[r2SCAN on HSE06 geometries] monoclinic zirconia, N_{O}–Nb_{Zr}, charge -1, spin 1/2, on the O site with 4 Zr at a mean 2.21 Å, about C1 symmetry, nucleus: Zr with 7 O at 2.05 to 2.28 Å, 3.43 Å from the atom with the most spin (remark: hardly checked against measurements for such a metal; the isotropic part is numerically unsure by about 3 MHz; the isotropic part lacks core polarization; in a test radical the isotropic part was over 25% off the all-electron value): isotropic ⁹¹Zr hyperfine coupling a = -7.53 MHz